Computed values

According to r²SCAN, CaAu2P (No. 8) has a volume per atom of 21.7 Å³/atom.

At the r²SCAN+U level, AcCoSeO6 (P312) shows an electron band mass of 1.90 m0.

According to r²SCAN, Ba4PtAg (No. 123) has a theoretical bandgap of 0.00 eV.

At the r²SCAN+rVV10 level, Mg4Bi3 (No. 220) shows a DOS at E_F of 0.63 per eV per atom.

According to r²SCAN, Hf4VSn3 (No. 140) has a net magnetization of 0.00 μB per atom.

According to r²SCAN, PdCu4Zn (C2/m) has a theoretical bandgap of 0.00 eV.

According to r²SCAN+U, ordered K2.75Li0.25MnO4 (No. 121) has a m_e*[001] of 23 m0.

At the r²SCAN level, MgFePd2 (No. 123) shows an imaginary part of the dielectric constant due to interband transitions at 3 eV of 11 and an imaginary part of the dielectric constant due to interband transitions at 5 eV of 5.5.